DFT results

Formula	System	Method	Remark	Bond length Mo-H [Å]	Bond length Mo-O [Å]	Shortest bond length Mo-Mo [Å]	Longest bond length Mo-Mo [Å]	Bond length Mo-C (to the adsorbate) [Å]
Mo(110), with half a layer of O in threefold hollows (2×1)	surface Mo atom (bonded to H, O and 10 Mo, and to C of the adsorbate; 1.0 Å below the adsorbate-free surface's top heavy atom) beside intact adsorbed GaMe3, coverage 0.89 per nm²	r²SCAN+rVV10	at best metastable, as a reacted form is lower	2.07	2.12	2.62	3.28	2.43